Formula & Space group & Functional & Enthalpy of formation [eV/atom] \\
\hline
RbNaPtC2 & P3m1 & HSE06 & -0.07 \\